DFT results

PET-MAD-S 1.6 (machine-learned potential) run on Zr2AgZn intermetallic [Pmm2, No. 25] finished: cell volume per atom = 19 Å^3/atom
r2SCAN0+SOC run on In4AlGaP2Sb4 [P1] finished: cell volume per atom = 29 Å^3/atom